First-principles data

Crystal & Space group & System & Theory & Remark & Result \\
\hline
Sr4Ir4Ga2SiGe & I4mm & - & BEEF-vdW & - & calculated energy gap 0.00 eV \\
Ti$_2$Nb & - & thin (001)-oriented layer, about 13 Å thick, with Hf for the outermost Ti & HSE & - & E$_{vac}$ − E$_F$ 3.28 eV \\
ZrTiPt2Pd4 & P4/mmm & - & r²SCAN & - & volume per atom 15.5 Å3/atom \\
In$_2$GaAl$_3$As$_6$ & P1 & Si incorporated on the Ga sublattice (SiGa), 1 in 4 & HSE & doubtful & ΔE$_{sub}$ 1.98 eV \\
Si$_4$CSnGe$_2$ & Cm & - & GGA-PBEsol & - & density of states N(E) averaged over approximately E$_F$ ± 0.4 eV 0.176 states/eV per atom; Voigt–Reuss–Hill shear modulus 41.50 GPa; polycrystalline Young's modulus (Hill) 107.0 GPa; maximum phonon frequency at Γ (simulation cell) 619.6 cm^-1; Poisson's ratio from the Hill-averaged bulk and shear moduli 0.289; hardness (Vickers, empirical estimate) 6.266 GPa \\
Sn$_3$PtS$_3$Se$_5$ & P3m1 & Bi incorporated on the Pt sublattice (BiPt), 1 in 4 & r²SCAN+rVV10 & - & ΔE$_{sub}$ 1.05 eV \\
Rb$_2$PdP$_2$ & Cmcm & (100) surface plane, 6.5 Å film & GGA-PBEsol & - & ionization potential 1.28 eV \\
FeSi-type RuSi & - & Ni incorporated on the Si sublattice (NiSi), 1 in 16 & GGA-PBEsol & doubtful: the moment doesn't fit the electron count, so bands are partly filled on this k-mesh & net μ$_{spin}$ per cell 0.611 μB; maximum spin magnetic moment on a single atom 0.218 μB \\
NpH2 & Fm-3m & - & CHGNet 0.3.0 (machine-learned potential) & not the ground state & volume per atom 12.0 Å3/atom \\
Ga$_3$Al$_2$PAs$_4$ & P1 & Te incorporated on the As sublattice (TeAs) (site 4 of 4), 1 in 12 & LDA & doubtful: it includes the strain energy of another functional's geometry & ΔE$_{sub}$ 1.05 eV \\
TaWSe$_3$Te & P3m1 & Sb incorporated on the Ta sublattice (SbTa) (next to 3 Se and 3 Te), 1 in 8 & rVV10 & doubtful: the cells may differ in a second way, such as a distortion that only some of them made, so their differences needn't come from the stated change & density of states N(E) averaged over approximately E$_F$ ± 0.4 eV 0.386 states/eV per atom \\
Ag$_3$Cu$_2$InSn$_2$ & Pm & Cd incorporated on the Ag sublattice (CdAg) (next to 2 Ag, 4 Cu, 2 In and 3 Sn), 1 in 12 & r²SCAN+D3(BJ)-ATM+SOC & doubtful: it includes the strain energy of another functional's geometry & ΔE$_{sub}$ 0.12 eV \\
ordered Cd$_{0.5}$Zn$_{0.5}$Te & P3m1 & - & HSE & - & calculated largest gap near E$_F$ 1.634 eV; calculated HOMO-LUMO gap 1.634 eV \\
Sc2Hf2Zr & R-3m & neutral Hf interstitial, 35-atom cell, from the pure elements & PET-MAD-S 1.6 (machine-learned potential) & doubtful: a label or description may not fit the structure that was computed & defect formation enthalpy ΔH$_f$ 2.80 eV \\
VPd2Cu & Fmmm & Cr substituting for V, 1 in 8 & BEEF-vdW & doubtful: it includes the strain energy of another functional's geometry & ΔE$_{sub}$ 0.36 eV \\
RbCN$_4$HO & P$\bar{1}$ & P incorporated on the C sublattice (PC), 1 in 6 & r²SCAN50 & doubtful & calculated largest gap near E$_F$ 5.482 eV \\
Ta5Te2 & I4/mmm & sheet, 1 layer & HSE06+D3(BJ) & doubtful: it includes the strain energy of another functional's geometry & ΔE$_f$ -0.12 eV/atom \\
breyite (CaSiO$_3$) & P$\bar{1}$ & Se incorporated on the O sublattice (SeO) (site 1 of 9), 1 in 36 & GW (G₀W₀@r²SCAN) & - & calculated largest gap near E$_F$ 6.226 eV; calculated HOMO-LUMO gap 6.226 eV \\
Sc$_4$C$_3$ & I$\bar{4}$3d & Br incorporated on the C sublattice (BrC), 1 in 12 & SCAN & doubtful: a missing or small moment may come from starting with too little spin, or none & net μ$_{spin}$ per cell 0.000 μB; maximum spin magnetic moment on a single atom 0.000 μB \\
Ti4AgCu3Al4 & Amm2 & - & HSE & - & density of states N(E) averaged over approximately E$_F$ ± 0.4 eV 0.362 states/eV per atom; near-E$_F$ spin polarization 1.39 %; maximum spin magnetic moment on a single atom 1.297 μB \\
MnCr$_2$O$_8$ & P$\bar{3}$ & free-standing 2D crystal, 2 layers & r²SCAN & - & net magnetization 0.27 μ_B/atom \\
TiRhCo$_4$ & F$\bar{4}$3m & neutral antisite Rh on the Ti sublattice (RhTi), 24-atom cell, from the pure elements & AM05 & doubtful: it includes the strain energy of another functional's geometry & defect formation enthalpy ΔH$_f$ 1.78 eV \\
IrNiSe$_4$ & C2/m & free-standing 2D crystal, 1 layer & r²SCAN+D3(BJ) & - & energy of cleavage 0.71 J/m² \\
Ag$_5$Cu & P4/mmm & (110) surface plane, 6.0 Å film & r²SCAN & - & E$_{vac}$ − E$_F$ 4.34 eV \\